Calculated properties

- GeSiN2O (Cc, #9), -1% axial strain in the [010] direction: DFT (PBEsol) lattice constant a 9.168 Å, lattice parameter b 5.589 Å, cell length c 4.994 Å, density 3.757 g/cc, ⟨dNN⟩ 1.698 Å, minimum first-shell coordination distance d_min of Ge 1.766 Å
- HfSeTe (P3m1, #156), +3% axial strain in the [11-20] direction: PBE+D3(BJ) lattice constant a 3.796 Å, cell length c 19.04 Å, density 7.936 g/cc, ⟨dNN⟩ 2.751 Å, minimum first-shell coordination distance d_min of Hf 2.655 Å, distance from Hf to its farthest first-shell neighbor 2.894 Å
- copper manganese bromide (Cu2MnBr6), isolated sheet: DFT (PBE) lattice constant a 6.716 Å, ⟨dNN⟩ 2.373 Å, thickness t measured between outermost atomic centres 2.981 Å, minimum first-shell coordination distance d_min of Br 2.355 Å, distance from Br to its farthest first-shell neighbor 2.515 Å
- rock-salt InAs (Fm-3m): DFT (PBE) lattice constant a 5.747 Å, density 6.639 g/cc, ⟨dNN⟩ 2.874 Å [experiment: InAs (F-43m): density 5.68 g/cm³ (300 K)]
- InB5N4P2 (Amm2), at 4.5 GPa: PBE+D3(BJ) lattice constant a 6.018 Å, lattice parameter b 2.818 Å, cell length c 15.50 Å, density 3.624 g/cc, ⟨dNN⟩ 1.577 Å, average distance from the In site to its 3 nearest neighbors 2.037 Å
- SnSi3C2Ge2 (P3m1): DFT-LDA lattice constant a 3.567 Å, cell length c 23.93 Å, density 4.689 g/cc, ⟨dNN⟩ 2.063 Å, minimum first-shell coordination distance d_min of Ge 2.277 Å, distance from Ge to its farthest first-shell neighbor 2.381 Å
- rutile magnesium fluoride, under biaxial strain of +0.8% in the (001) plane: DFT (PBE) lattice constant a 4.722 Å, cell length c 3.070 Å, density 3.023 g/cc, ⟨dNN⟩ 2.019 Å, minimum first-shell coordination distance d_min of Mg 2.019 Å, distance from Mg to its farthest first-shell neighbor 2.027 Å [experiment: unstrained MgF2 (P42/mnm): density 3.18 g/cm³ (Irtran 1); unstrained MgF2 (sellaite, rutile type, P42/mnm): a = 4.621, c = 3.05 Å (291 K, X-ray diffraction)]
- TaSi3C2Ge2 (Pm, #6), +1.6% axial strain in the [100] direction: DFT (PBE) lattice constant a 5.212 Å, lattice parameter b 2.979 Å, cell length c 7.602 Å, density 6.114 g/cc, ⟨dNN⟩ 2.059 Å, minimum first-shell coordination distance d_min of C 1.825 Å